First-principles data

## cubic Rb2Se, (110) face, slab thickness = 17.2 Å
PBE results
ionization energy: 3.37 eV

## GeWTe3, two-dimensional structure
PBEsol results
ionization energy: 4.38 eV

## YInN2 (I4_1/amd, tetragonal), (001) face, slab thickness = 11.6 Å
PBEsol results
ionization energy: 3.82 eV

## NaLiAl2S4 (P3m1, trigonal), (11-20) face, slab thickness = 3.8 Å
PBE results
ionization energy: 6.09 eV

## Hf2Zr2S4TeSe3, two-dimensional structure
PBEsol results
ionization energy: 5.33 eV

## ordered InSe0.5S0.5 (P6_3mc, hexagonal), two-dimensional structure, 3-layer
r2SCAN+D3(BJ) results
remark: doubtful
ionization energy: 6.20 eV

## 3C-SiC (F-43m), (110) surface, 10.8 Å film, hydrogen-capped
PBE results
ionization energy: 5.07 eV

## α-quartz GeO2 (P3_121, trigonal), (0001) face, slab thickness = 9.6 Å
PBE results
ionization energy: 8.25 eV

## B2NP (P3m1), (11-20) surface, 7.2 Å film
HSE06 results
ionization energy: 5.31 eV

## HfSe2, two-dimensional structure
PBE results
ionization energy: 5.58 eV

## MoWTe4, sheet
PBEsol results
ionization energy: 4.84 eV

## Ga5AlN6 (P31m), (10-10) surface, 4.8 Å film
HSE06@PBE results
ionization energy: 6.40 eV